Compound & Symmetry & Functional & E − E(Cmm2) [meV/atom] \\
\hline
MoRe & R$\bar{3}$m & PET-OMAD-S (machine-learned potential) & 101.2 \\